Calculated properties

1. RbNa2Au3As2 (R-3m), 197Au Mössbauer spectrum: r2SCAN+rVV10 quadrupolar splitting for Au -4.00 mm/s, Au-site Vzz -37.6 ×10²¹ V/m², asymmetry parameter η of the Au EFG tensor 0.12